Computed values

- Al<sub>3</sub>PN<sub>2</sub> (space group P3m1): PBEsol formation energy -0.90 eV/atom
- TiAl<sub>2</sub> (space group P-3m1): PET-OMat-S (machine-learned potential) formation energy -0.16 eV/atom
- TiWN2 (space group P-6m2): rSCAN formation energy -1.20 eV/atom
- HfSiC<sub>2</sub> (space group P3m1): PBE formation energy -0.08 eV/atom
- TiTaAl<sub>2</sub> (space group P4/mmm): r2SCAN formation energy -0.37 eV/atom
- half-Heusler HfNiSn: r2SCAN formation energy -0.69 eV/atom
- HfTa<sub>2</sub>C<sub>3</sub> (space group P-3m1): PBEsol formation energy -0.82 eV/atom
- Hf<sub>2</sub>VN<sub>3</sub> (space group I4/mmm): PBE (remark: doubtful) formation energy -1.47 eV/atom
- LiO<sub>3</sub>Br (space group R3m): SevenNet-0 (machine-learned potential) formation energy -0.59 eV/atom [measured: LiO3Br (phase not stated): formation enthalpy -356.4 kJ/mol (single crystal, 298 K)]
- CsO3Cl (space group R3m): PBE+D3(BJ) formation energy -0.83 eV/atom [measured: formation enthalpy -98.4 kcal/mol (298 K)]
- PtRh (space group R-3m): revPBE formation energy 0.00 eV/atom
- WSiAs (space group P4/nmm): PBE formation energy -0.07 eV/atom
- La<sub>4</sub>P<sub>3</sub>Te (space group Pm-3m): PBEsol formation energy -1.54 eV/atom
- W<sub>7</sub>Ta (space group Pm-3): r2SCAN formation energy 0.12 eV/atom
- InTiAlP3 (space group P3m1): PET-OMat-S (machine-learned potential) formation energy -0.39 eV/atom
- Cs<sub>2</sub>RbI<sub>3</sub> (space group P-3m1): PBE formation energy -1.62 eV/atom